NiPd$_3$Se$_6$ in R3 by r2SCAN meta-GGA -> unscreened plasma frequency 2.57 eV, root-mean-square Fermi velocity 3.29 ×10⁵ m/s, electrical resistivity times electron MFP 26.2 ×10⁻¹⁶ Ω m², minimum plasma frequency 2.52 eV, largest principal value of ω$_p$ 2.59 eV, ρ × λ (best axis) 25.3 ×10⁻¹⁶ Ω m²
Y$_3$Ni$_2$Ga$_7$ in Cmmm by r2SCAN meta-GGA -> unscreened plasma frequency 4.19 eV, root-mean-square Fermi velocity 5.27 ×10⁵ m/s, electrical resistivity times electron MFP 15.8 ×10⁻¹⁶ Ω m², minimum plasma frequency 2.54 eV, largest principal value of ω$_p$ 4.82 eV, ρ × λ (best axis) 12.1 ×10⁻¹⁶ Ω m²
Fe$_5$Co$_3$ in Immm by r2SCAN meta-GGA -> unscreened plasma frequency 6.15 eV, root-mean-square Fermi velocity 7.18 ×10⁵ m/s, electrical resistivity times electron MFP 11.8 ×10⁻¹⁶ Ω m², minimum plasma frequency 5.98 eV, largest principal value of ω$_p$ 6.34 eV, ρ × λ (best axis) 10.9 ×10⁻¹⁶ Ω m²
EuNi$_4$B in P6/mmm by r2SCAN meta-GGA -> unscreened plasma frequency 2.73 eV, root-mean-square Fermi velocity 1.84 ×10⁵ m/s, electrical resistivity times electron MFP 16.7 ×10⁻¹⁶ Ω m², minimum plasma frequency 2.20 eV, largest principal value of ω$_p$ 3.56 eV, ρ × λ (best axis) 11.5 ×10⁻¹⁶ Ω m²
Cu$_{11}$Ga in Cmmm by r2SCAN meta-GGA -> unscreened plasma frequency 7.79 eV, root-mean-square Fermi velocity 9.74 ×10⁵ m/s, electrical resistivity times electron MFP 8.17 ×10⁻¹⁶ Ω m², minimum plasma frequency 7.67 eV, largest principal value of ω$_p$ 8.02 eV, ρ × λ (best axis) 7.87 ×10⁻¹⁶ Ω m²
LaNi5Ga2 in Immm by r2SCAN meta-GGA -> unscreened plasma frequency 3.82 eV, root-mean-square Fermi velocity 3.91 ×10⁵ m/s, electrical resistivity times electron MFP 14.1 ×10⁻¹⁶ Ω m², minimum plasma frequency 3.12 eV, largest principal value of ω$_p$ 4.18 eV, ρ × λ (best axis) 12.4 ×10⁻¹⁶ Ω m²
SrYSi$_3$ in Cmcm by r2SCAN meta-GGA -> unscreened plasma frequency 3.84 eV, root-mean-square Fermi velocity 4.93 ×10⁵ m/s, electrical resistivity times electron MFP 18.1 ×10⁻¹⁶ Ω m², minimum plasma frequency 2.43 eV, largest principal value of ω$_p$ 5.15 eV, ρ × λ (best axis) 11.2 ×10⁻¹⁶ Ω m²
SrZnP2 in Pnma by r2SCAN meta-GGA -> unscreened plasma frequency 1.01 eV, root-mean-square Fermi velocity 3.53 ×10⁵ m/s, electrical resistivity times electron MFP 257 ×10⁻¹⁶ Ω m², minimum plasma frequency 0.27 eV, largest principal value of ω$_p$ 1.55 eV, ρ × λ (best axis) 137 ×10⁻¹⁶ Ω m²
CaPtCuSi2 in I-4m2 by r2SCAN meta-GGA -> unscreened plasma frequency 5.40 eV, root-mean-square Fermi velocity 6.64 ×10⁵ m/s, electrical resistivity times electron MFP 12.0 ×10⁻¹⁶ Ω m², minimum plasma frequency 5.31 eV, largest principal value of ω$_p$ 5.59 eV, ρ × λ (best axis) 11.6 ×10⁻¹⁶ Ω m²
SrVRuAs$_2$ in I$\bar{4}$m2 by r2SCAN meta-GGA -> unscreened plasma frequency 2.21 eV, root-mean-square Fermi velocity 3.39 ×10⁵ m/s, electrical resistivity times electron MFP 36.0 ×10⁻¹⁶ Ω m², minimum plasma frequency 1.28 eV, largest principal value of ω$_p$ 2.56 eV, ρ × λ (best axis) 27.5 ×10⁻¹⁶ Ω m²
Zr$_3$Fe$_8$Ga in P3m1 by r2SCAN meta-GGA -> unscreened plasma frequency 2.18 eV, root-mean-square Fermi velocity 2.22 ×10⁵ m/s, electrical resistivity times electron MFP 27.6 ×10⁻¹⁶ Ω m², minimum plasma frequency 2.12 eV, largest principal value of ω$_p$ 2.21 eV, ρ × λ (best axis) 27.0 ×10⁻¹⁶ Ω m²
Sc$_4$SbAsTe$_2$ in P2/m by r2SCAN meta-GGA -> unscreened plasma frequency 3.40 eV, root-mean-square Fermi velocity 4.55 ×10⁵ m/s, electrical resistivity times electron MFP 20.3 ×10⁻¹⁶ Ω m², minimum plasma frequency 2.89 eV, largest principal value of ω$_p$ 3.78 eV, ρ × λ (best axis) 16.7 ×10⁻¹⁶ Ω m²
CoSn$_2$ in C2/m by r2SCAN meta-GGA -> unscreened plasma frequency 3.84 eV, root-mean-square Fermi velocity 4.44 ×10⁵ m/s, electrical resistivity times electron MFP 15.4 ×10⁻¹⁶ Ω m², minimum plasma frequency 2.93 eV, largest principal value of ω$_p$ 4.24 eV, ρ × λ (best axis) 12.3 ×10⁻¹⁶ Ω m²
Nb$_5$MnRu$_6$ in Immm by r2SCAN meta-GGA -> unscreened plasma frequency 2.69 eV, root-mean-square Fermi velocity 2.74 ×10⁵ m/s, electrical resistivity times electron MFP 21.5 ×10⁻¹⁶ Ω m², minimum plasma frequency 2.43 eV, largest principal value of ω$_p$ 2.88 eV, ρ × λ (best axis) 17.6 ×10⁻¹⁶ Ω m²
Sc2ZrZn2 in P4/mbm by r2SCAN meta-GGA -> unscreened plasma frequency 2.63 eV, root-mean-square Fermi velocity 2.67 ×10⁵ m/s, electrical resistivity times electron MFP 21.1 ×10⁻¹⁶ Ω m², minimum plasma frequency 2.10 eV, largest principal value of ω$_p$ 3.45 eV, ρ × λ (best axis) 13.2 ×10⁻¹⁶ Ω m²
Hf$_5$Co$_4$Ru in P4/mmm by r2SCAN meta-GGA -> unscreened plasma frequency 3.96 eV, root-mean-square Fermi velocity 5.12 ×10⁵ m/s, electrical resistivity times electron MFP 16.9 ×10⁻¹⁶ Ω m², minimum plasma frequency 3.31 eV, largest principal value of ω$_p$ 4.25 eV, ρ × λ (best axis) 14.9 ×10⁻¹⁶ Ω m²
L12 Pt$_3$Ag by r2SCAN meta-GGA -> unscreened plasma frequency 6.35 eV, root-mean-square Fermi velocity 5.28 ×10⁵ m/s, electrical resistivity times electron MFP 7.19 ×10⁻¹⁶ Ω m²
ScZr$_2$Ru$_3$ in P4/mmm by r2SCAN meta-GGA -> unscreened plasma frequency 5.26 eV, root-mean-square Fermi velocity 7.82 ×10⁵ m/s, electrical resistivity times electron MFP 14.5 ×10⁻¹⁶ Ω m², minimum plasma frequency 5.02 eV, largest principal value of ω$_p$ 5.37 eV, ρ × λ (best axis) 14.0 ×10⁻¹⁶ Ω m²
Nd$_2$Mn$_3$Cu$_9$P$_7$ in P$\bar{6}$ by r2SCAN meta-GGA -> unscreened plasma frequency 1.14 eV, root-mean-square Fermi velocity 2.85 ×10⁵ m/s, electrical resistivity times electron MFP 114 ×10⁻¹⁶ Ω m², minimum plasma frequency 0.92 eV, largest principal value of ω$_p$ 1.48 eV, ρ × λ (best axis) 67.7 ×10⁻¹⁶ Ω m²
Sc$_2$MgIr$_4$Ga in P4/mmm by r2SCAN meta-GGA -> unscreened plasma frequency 5.26 eV, root-mean-square Fermi velocity 7.31 ×10⁵ m/s, electrical resistivity times electron MFP 13.7 ×10⁻¹⁶ Ω m², minimum plasma frequency 5.25 eV, largest principal value of ω$_p$ 5.28 eV, ρ × λ (best axis) 13.4 ×10⁻¹⁶ Ω m²
Ca$_2$Mg$_5$Au$_3$ in Cmc2$_1$ by r2SCAN meta-GGA -> unscreened plasma frequency 3.95 eV, root-mean-square Fermi velocity 5.49 ×10⁵ m/s, electrical resistivity times electron MFP 18.4 ×10⁻¹⁶ Ω m², minimum plasma frequency 3.37 eV, largest principal value of ω$_p$ 4.83 eV, ρ × λ (best axis) 13.0 ×10⁻¹⁶ Ω m²
La$_3$NiZn$_2$ in Pnma by r2SCAN meta-GGA -> unscreened plasma frequency 2.11 eV, root-mean-square Fermi velocity 2.29 ×10⁵ m/s, electrical resistivity times electron MFP 27.4 ×10⁻¹⁶ Ω m², minimum plasma frequency 2.01 eV, largest principal value of ω$_p$ 2.25 eV, ρ × λ (best axis) 24.8 ×10⁻¹⁶ Ω m²
Hf6CuIn2 in P-62m by r2SCAN meta-GGA -> unscreened plasma frequency 3.86 eV, root-mean-square Fermi velocity 4.14 ×10⁵ m/s, electrical resistivity times electron MFP 14.2 ×10⁻¹⁶ Ω m², minimum plasma frequency 1.68 eV, largest principal value of ω$_p$ 6.25 eV, ρ × λ (best axis) 5.61 ×10⁻¹⁶ Ω m²
La$_2$Co$_3$Sn in R$\bar{3}$m by r2SCAN meta-GGA -> unscreened plasma frequency 2.79 eV, root-mean-square Fermi velocity 2.86 ×10⁵ m/s, electrical resistivity times electron MFP 19.8 ×10⁻¹⁶ Ω m², minimum plasma frequency 2.53 eV, largest principal value of ω$_p$ 3.26 eV, ρ × λ (best axis) 15.1 ×10⁻¹⁶ Ω m²
Rh$_5$Ga$_6$ in Immm by r2SCAN meta-GGA -> unscreened plasma frequency 4.16 eV, root-mean-square Fermi velocity 5.68 ×10⁵ m/s, electrical resistivity times electron MFP 17.5 ×10⁻¹⁶ Ω m², minimum plasma frequency 3.21 eV, largest principal value of ω$_p$ 5.52 eV, ρ × λ (best axis) 9.82 ×10⁻¹⁶ Ω m²
BaLaPt$_2$ in R$\bar{3}$m by r2SCAN meta-GGA -> unscreened plasma frequency 4.32 eV, root-mean-square Fermi velocity 6.56 ×10⁵ m/s, electrical resistivity times electron MFP 17.7 ×10⁻¹⁶ Ω m², minimum plasma frequency 4.26 eV, largest principal value of ω$_p$ 4.35 eV, ρ × λ (best axis) 17.7 ×10⁻¹⁶ Ω m²
Ti$_2$Ni$_3$PdAl$_2$ in P$\bar{4}$m2 by r2SCAN meta-GGA -> unscreened plasma frequency 4.00 eV, root-mean-square Fermi velocity 3.14 ×10⁵ m/s, electrical resistivity times electron MFP 10.3 ×10⁻¹⁶ Ω m², minimum plasma frequency 3.98 eV, largest principal value of ω$_p$ 4.04 eV, ρ × λ (best axis) 10.2 ×10⁻¹⁶ Ω m²
AuInGa in F$\bar{4}$3m by r2SCAN meta-GGA -> unscreened plasma frequency 7.62 eV, root-mean-square Fermi velocity 12.6 ×10⁵ m/s, electrical resistivity times electron MFP 11.1 ×10⁻¹⁶ Ω m²
Y3Ni8Ga in R3m by r2SCAN meta-GGA -> unscreened plasma frequency 2.58 eV, root-mean-square Fermi velocity 2.19 ×10⁵ m/s, electrical resistivity times electron MFP 17.0 ×10⁻¹⁶ Ω m², minimum plasma frequency 2.36 eV, largest principal value of ω$_p$ 2.69 eV, ρ × λ (best axis) 15.9 ×10⁻¹⁶ Ω m²
ZrFeCoP$_2$ in I$\bar{4}$m2 by r2SCAN meta-GGA -> unscreened plasma frequency 3.08 eV, root-mean-square Fermi velocity 3.12 ×10⁵ m/s, electrical resistivity times electron MFP 17.2 ×10⁻¹⁶ Ω m², minimum plasma frequency 3.03 eV, largest principal value of ω$_p$ 3.18 eV, ρ × λ (best axis) 17.2 ×10⁻¹⁶ Ω m²
Ba$_2$Ni$_9$B$_6$ in R$\bar{3}$c by r2SCAN meta-GGA -> unscreened plasma frequency 2.42 eV, root-mean-square Fermi velocity 2.69 ×10⁵ m/s, electrical resistivity times electron MFP 24.7 ×10⁻¹⁶ Ω m², minimum plasma frequency 2.12 eV, largest principal value of ω$_p$ 2.92 eV, ρ × λ (best axis) 19.4 ×10⁻¹⁶ Ω m²
Au$_2$Zn$_5$ in C2/c by r2SCAN meta-GGA -> unscreened plasma frequency 6.82 eV, root-mean-square Fermi velocity 9.98 ×10⁵ m/s, electrical resistivity times electron MFP 11.4 ×10⁻¹⁶ Ω m², minimum plasma frequency 6.22 eV, largest principal value of ω$_p$ 7.47 eV, ρ × λ (best axis) 9.44 ×10⁻¹⁶ Ω m²